Computed values

PBE+D3(BJ) gives a free-standing 2D crystal of MgCdCl4 (C2/m) (2-layer stack) an average nearest-neighbor distance of 2.540 Å, a vertical height h between the lowest and highest atoms of 8.776 Å and an average layer spacing d_avg of 5.896 Å.
DFT (PBEsol) gives the (11-20) surface of wurtzite CdTe (P63mc) (9.2 Å film) an average nearest-neighbor distance of 2.767 Å, a film thickness measured between the outermost atomic centers of 7.324 Å and a minimum interatomic distance of 2.750 Å.
DFT (PBEsol) predicts that WMoGeSi3(0 1 0) (Amm2) (9.1 Å thick layer) has an average nearest-neighbor distance of 2.535 Å, a film thickness measured between the outermost atomic centers of 7.250 Å and a minimum interatomic distance of 2.495 Å.
DFT (PBE) predicts that AuPb2Sn2(1 0 0) (Aea2) (10.4 Å thick layer) has an average nearest-neighbor distance of 2.870 Å, a film thickness measured between the outermost atomic centers of 9.404 Å and a minimum interatomic distance of 2.739 Å.
DFT (PBE) gives Ti2N2O(0 1 0) (Cc) (7.7 Å thick layer) an average nearest-neighbor distance of 1.880 Å, a film thickness measured between the outermost atomic centers of 6.757 Å and a minimum interatomic distance of 1.803 Å.
rev-vdW-DF2 gives a sheet of GeTiO3 (R-3) (2 layers) an average nearest-neighbor distance of 1.933 Å, a vertical height h between the lowest and highest atoms of 10.67 Å and an average layer spacing d_avg of 6.563 Å.
DFT (PBEsol) predicts that Au(1 1 0) (7.2 Å thick layer) has an average nearest-neighbor distance of 2.806 Å, a film thickness measured between the outermost atomic centers of 5.607 Å and a minimum interatomic distance of 2.803 Å.
DFT (PBE) gives the (001) surface of beta-TaNO (P21/c) (10.3 Å film) an average nearest-neighbor distance of 1.977 Å, a film thickness measured between the outermost atomic centers of 9.948 Å and a minimum interatomic distance of 1.919 Å.
DFT (PBE) predicts that AuAg3(0001) (P63/mmc) (7.2 Å thick layer) has an average nearest-neighbor distance of 2.921 Å, a film thickness measured between the outermost atomic centers of 4.787 Å and a minimum interatomic distance of 2.911 Å.
DFT (PBEsol) gives the (110) surface of Hf4ZrC5 (C2/m) (6.2 Å film) an average nearest-neighbor distance of 2.120 Å, a film thickness measured between the outermost atomic centers of 5.199 Å and a minimum interatomic distance of 2.043 Å.
r2SCAN meta-GGA predicts that NaBeAs(11-20) (P63/mmc) (7.6 Å thick layer) has an average nearest-neighbor distance of 2.358 Å, a film thickness measured between the outermost atomic centers of 6.050 Å and a minimum interatomic distance of 2.046 Å.
DFT (PBEsol) gives the (001) surface of TaSTe (I-4m2) (10.4 Å film) an average nearest-neighbor distance of 2.535 Å, a film thickness measured between the outermost atomic centers of 9.146 Å and a minimum interatomic distance of 2.344 Å.
DFT (PBE) gives HfTiSi4(1 1 0) (F222) (4.3 Å thick layer) an average nearest-neighbor distance of 2.473 Å, a film thickness measured between the outermost atomic centers of 3.090 Å and a minimum interatomic distance of 2.403 Å.
DFT (PBE) predicts that Ti2CN(10-10) (P-3m1) (5.2 Å thick layer) has an average nearest-neighbor distance of 2.053 Å, a film thickness measured between the outermost atomic centers of 3.719 Å and a minimum interatomic distance of 2.026 Å.
DFT (PBEsol) predicts that the (100) surface of NbAs2 (C2/m) (4.1 Å film) has an average nearest-neighbor distance of 2.563 Å, a film thickness measured between the outermost atomic centers of 3.310 Å and a minimum interatomic distance of 2.526 Å.
DFT (PBEsol) gives the (001) surface of Ca3NAs (Pnma) (13.3 Å film) an average nearest-neighbor distance of 2.463 Å, a film thickness measured between the outermost atomic centers of 12.27 Å and a minimum interatomic distance of 2.208 Å.
r2SCAN meta-GGA predicts that CoPtSi2(0 1 0) (Pmc21) (5.9 Å thick layer) has an average nearest-neighbor distance of 2.261 Å, a film thickness measured between the outermost atomic centers of 4.630 Å and a minimum interatomic distance of 2.227 Å.
DFT (PBEsol) gives IrRh2Sn(1 0 0) (I4/mmm) (4.0 Å thick layer) an average nearest-neighbor distance of 2.562 Å, a film thickness measured between the outermost atomic centers of 3.353 Å and a minimum interatomic distance of 2.501 Å.
DFT (PBE) predicts that the (010) surface of Nb2AsP (Imm2) (3.4 Å film) has an average nearest-neighbor distance of 2.452 Å, a film thickness measured between the outermost atomic centers of 4.822 Å and a minimum interatomic distance of 2.412 Å.
DFT (PBEsol) predicts that the (0001) surface of hcp Sc (P63/mmc) (10.2 Å film) has an average nearest-neighbor distance of 3.113 Å, a film thickness measured between the outermost atomic centers of 7.513 Å and a minimum interatomic distance of 3.113 Å.
r2SCAN meta-GGA predicts that alpha-WB(1 1 0) (I41/amd) (6.6 Å thick layer) has an average nearest-neighbor distance of 2.012 Å, a film thickness measured between the outermost atomic centers of 5.420 Å and a minimum interatomic distance of 1.779 Å.
DFT-LDA gives Ge3C(11-20) (P3m1) (8.9 Å thick layer) an average nearest-neighbor distance of 2.123 Å, a film thickness measured between the outermost atomic centers of 8.739 Å and a minimum interatomic distance of 1.857 Å.
DFT (PBEsol) gives GaAl3N4(11-20) (P3m1) (6.3 Å thick layer) an average nearest-neighbor distance of 1.834 Å, a film thickness measured between the outermost atomic centers of 4.841 Å and a minimum interatomic distance of 1.786 Å.
PBE+D3(BJ) gives a free-standing 2D crystal of Sn4S5Se3 (Pm) (2-layer stack) an average nearest-neighbor distance of 2.614 Å, a vertical height h between the lowest and highest atoms of 9.220 Å and an average layer spacing d_avg of 5.921 Å.